Simulation summary

According to DD-PBE0 on HSE06 geometries, the complex formed by a N-for-O substitution and a Si-for-In substitution in bixbyite In2O3 (space group #206) (charge +1, spin 1/2, on the In site with 6 O at a mean 2.19 Å, about C1 symmetry, nucleus: In with 5 O at 2.13 to 2.40 Å and 1 N at 2.14 Å, 2.14 Å from the atom with the most spin) (remark: this charge is never the stable one; the isotropic part lacks core polarization) has an isotropic ¹¹⁵In hyperfine coupling a of -203 MHz and an axial ¹¹⁵In hyperfine coupling b (A∥ = a + 2b) of -4.15 MHz.